Calculated properties

[r2SCAN+rVV10] adsorbed Pt monomer on compressively strained Cu(110) (3%, biaxial) (remark: not checked against measurements; the adatom is metastable, as it's lower once it enters or rearranges the surface): minimum activation energy for surface diffusion by hopping = 0.479 eV, surface migration energy by the hopping mechanism, second easiest direction = 2.048 eV, exchange diffusion barrier with a surface atom = 0.167 eV